Computed values

At the transition-state theory on r2SCAN+rVV10 with PBEsol's prefactor level, an individual Cu adatom at the Pd(111) B-step with triangular microfacets (remark: this method missed its lab check on barriers; the slab's magnetism may be an artefact) shows an edge-diffusion jump rate per path along the base of the step at 25 °C of 1e+06 s⁻¹, an edge-diffusion jump rate per path along the base of the step at 100 °C of 1.9e+07 s⁻¹, an edge-diffusion jump rate per path along the base of the step at 250 °C of 5.6e+08 s⁻¹ and an edge-diffusion jump rate per path along the base of the step at 400 °C of 3.6e+09 s⁻¹.
At the level of a mean-field microkinetic model on r2SCAN+rVV10//rev-vdW-DF2 (worse than guessing on published processes), thermal ALD of W on W(110) using WOF4 and B2H6 (doses: 10 Pa for 2 s then 100 Pa for 10 s, with 5 s purges) (remark: this model missed its lab check; saturation is unsure, as dense layers rebuild the surface) shows a lower limit of the ALD temperature window (scanned from 50 to 400 °C) of 325 °C and an upper bound of the ALD temperature window, 50–400 °C scan of 400 °C.
According to rev-vdW-DF2, SiCl3 adsorbed on the Rh (100) facet (remark: some starts fell apart, so it may be short-lived) has a q_ads (Bader) of 0.05 e, a change in work function due to adsorption of one adsorbate per 1.16 nm² of -0.05 eV and a highest harmonic vibrational frequency of the adsorbate of 517 cm-1.
According to HSE06-D3(BJ)//r2SCAN+rVV10, the etch step *Al + *OH + HCl(g) → *Al-Cl + H2O(g) (HCl turning OH into H2O) on AlN(0001) with 75% of the top-layer Al atoms terminated by OH and 25% by H2O (1.00 nm² supercell) (remark: one edge is a state of the slab's back; other bonds change too; the polar slab has an unscreened field; the saddle covers only a later part of the step; the saddle may be that of another motion; the surface is metastable, as it has a lower form) has a computed transition-state bandgap of the thin slab with surface states of 3.45 eV.
At the one-shot HSE06 on r2SCAN+rVV10 orbitals and geometries level, an unsupported 6-cation-layer (101) slab cleaved from ferroelectric o-ZrO2 (Pca21) (polar axis along c, 3 H2O adsorbed on each surface and 1 H⁺ transferred from the positive to the negative surface per 37 Å² cell) (remark: not checked against measurements; sensitive to the arrangement of H; the k-mesh can miss a band edge) shows a χ (bulk CBM, P⁺ surface) of 0.59 eV and an electron affinity (EA) based on the bulk conduction band edge, on the face with negative polarisation charge of 0.92 eV.
At the PBEsol ΔSCF on HSE06 geometries level, a Si atom (bonded to 3 Si at 2.35 to 2.41 Å; 2.1 Å from the defect's centre; 5.1 Å into the Si from the interface) at a Si vacancy (charge -1; spin moment 1 μB; 3.8 Å into the Si from the interface) in a stack of Si3N4-on-silicon system with (001) substrate orientation (remark: atoms' shifts narrowly missed their lab check; one small model of the interface; the mean of any spin-split line; atoms move off their sites; the frozen core made Si's shifts 12% too large in test molecules) shows a Si 2p chemical shift relative to the same atom in the absence of the defect of -0.85 eV.
At the r2SCAN ΔSCF on r2SCAN+rVV10 geometries level, a P atom (in a molecule with no bond to the surface; bonded to 3 O and C) of intact adsorbed BuPO3H2 on α-cristobalite SiO2(101) with 2.4 OSiMe3 and 2.4 OH per nm² (coverage 0.61 per nm²) (remark: its lab check passed, but had no case like this; one of several forms of this termination) shows a binding energy E_b of the phosphorus 2p3/2 level with respect to the vacuum level of the surface without adsorbates (calibrated to one measured line) of 138.24 eV.
At the rev-vdW-DF2//r2SCAN+rVV10 level, the reaction O-H* + SiH2(NHtBu)2 → O-SiH2(NHtBu)* + tBuNH2 (first ligand exchange) on hydroxylated monoclinic HfO2(-111), with 2.3 terminal OH and 2.3 bridging OH per nm² (1.31 nm² cell) (remark: r2SCAN+rVV10 missed its lab check on barriers; a more strongly bound state lies off this path; the gas binds more strongly elsewhere, from where a barrier would be higher; the path ends above the lowest product, and the step's own rise may be far lower; the saddle may be that of another motion) shows an effective activation barrier E_eff (maximum height of any state above any preceding state, desorption included) of 0.82 eV.